Calculated properties

Formula & Symmetry & Method & Remark & Energy relative to the composition-weighted average of GaNbO$_4$ and GaTaO$_4$ in their C2/m forms [meV atom⁻¹] \\
\hline
Ga$_2$TaNbO$_8$ & No. 8 & DFT-LDA & doubtful: it includes the strain energy of another functional's geometry & -0.048 \\